HSE06-D3(BJ)//r2SCAN+rVV10 run on a-SiO2 slab with 4.1 surface OH per nm², reaction O-H* + Mo(NMe2)4 → O-Mo(NMe2)3* + HNMe2 (Mo(NMe2)4 = tetrakis(dimethylamido)molybdenum) at a full inhibitor layer of acetic acid (bound by AcOH + OH* → C2H3O2* + H2O; 3.4 per nm²), less one molecule per cell,, surface cell area 1.45 nm² (remark: not checked against measurements; from a constrained structure, not a true saddle; one patch of a glass that a learned potential made; the slab has a lower form) finished: ΔE‡ relative to the separated reactants = -0.15 eV, ΔE‡ (from the adsorbed state) = 0.33 eV
optB88-vdW//r2SCAN+rVV10 run on a-Al2O3 slab with 7.2 surface OH per nm², reaction [C3H7O]* + Mo(CO)6 → [C3H7O]Mo(CO)5* + CO at a full inhibitor layer of isopropanol (bound by iPrOH + OH* → C3H7O* + H2O; 3.6 per nm²), surface cell area 1.11 nm² (remark: not checked against measurements; one patch of a glass that a learned potential made; the slab has a lower form) finished: ΔE‡ relative to the separated reactants = 1.03 eV, ΔE‡ (from the adsorbed state) = 1.64 eV, reaction energy from the separated reactants to the adsorbed products = 0.88 eV, ΔE_r for non-interacting reactants going to non-interacting products = 0.89 eV
rev-vdW-DF2//r2SCAN+rVV10 run on clean ruthenium (0001) surface, reaction Ru(C6H6)(chd) → Ru(chd)* + C6H6* (Ru(C6H6)(chd) = (benzene)(1,3-cyclohexadiene)ruthenium), surface cell area 1.01 nm² (remark: r2SCAN+rVV10 missed its lab check on barriers; a higher saddle may lie on the way; crowded by its periodic images; the saddle covers only part of the step) finished: ΔE‡ relative to the separated reactants = -2.56 eV
r2SCAN+rVV10 run on clean tungsten (110) surface, reaction Hf(NMe2)4 → C8H23HfN4* + H* (by C-H scission; Hf(NMe2)4 = tetrakis(dimethylamido)hafnium) at a full inhibitor layer of iodoethane (bound by EtI → C2H4* + I* + ½ H2; 2.7 per nm²), less one molecule per cell,, surface cell area 1.48 nm² (remark: not checked against measurements; the inhibitors move aside, over an unknown barrier; the reference layer relaxed to a lower form) finished: ΔE‡ relative to the separated reactants = -0.31 eV, ΔE‡ (from the adsorbed state) = 0.75 eV, change in transition-state energy on inhibition, inhibited minus uninhibited, most favourable site on each surface = 3.31 eV, reaction energy from the separated reactants to the adsorbed products = -1.81 eV
rev-vdW-DF2//r2SCAN+rVV10 run on a-TiO2 slab with 4.1 surface OH per nm², reaction O-H* + MoO2Cl2 → O-MoO2Cl* + HCl at a full inhibitor layer of 3-hexyne (bound by hexyne + H* → C6H11*; 2.7 per nm²), surface cell area 1.46 nm² (remark: not checked against measurements; an unconfirmed saddle; one patch of a glass that a learned potential made) finished: ΔE‡ relative to the separated reactants = -0.29 eV, ΔE‡ (from the adsorbed state) = 0.24 eV, change in transition-state energy on inhibition, inhibited minus uninhibited, most favourable site on each surface = 0.33 eV
optB88-vdW//r2SCAN+rVV10 run on clean molybdenum (110) surface, reaction MoCp2H2 → C10H11Mo* + H* (by C-H scission; MoCp2H2 = bis(cyclopentadienyl)dihydridomolybdenum) at a full inhibitor layer of aniline (bound by aniline → C6H6N* + ½ H2; 2.6 per nm²), surface cell area 1.54 nm² (remark: not checked against measurements; from a constrained structure, not a true saddle; the true top may be higher) finished: ΔE‡ relative to the separated reactants = 1.54 eV, ΔE‡ (from the adsorbed state) = 2.40 eV, change in transition-state energy on inhibition, inhibited minus uninhibited, most favourable site on each surface = 4.10 eV
rev-vdW-DF2//r2SCAN+rVV10 run on a-HfO2 slab with 6.7 surface OH per nm², reaction O-H* + MoCl5 → O-MoCl4* + HCl at a full inhibitor layer of ethanol (bound by EtOH + OH* → C2H5O* + H2O; 5.9 per nm²), surface cell area 1.19 nm² (remark: not checked against measurements; from a constrained structure, not a true saddle; one patch of a glass that a learned potential made) finished: ΔE‡ relative to the separated reactants = 0.55 eV, ΔE‡ (from the adsorbed state) = 1.17 eV, change in transition-state energy on inhibition, inhibited minus uninhibited, most favourable site on each surface = 2.18 eV
RPBE//r2SCAN+rVV10 run on H-precovered 4H-SiC(000-1) surface with bilayer steps, bare only where the reaction needs open sites, reaction SiH2(g) + CH3* → CH2(SiH3)* (insertion in a surface bond) at a surface Si atom at a step's edge, neighbouring Si site occupied by H, cell area 2.62 nm² (remark: not checked against measurements; a structure isn't fully relaxed) finished: ΔE_TS with reactants at infinite separation as reference = 0.80 eV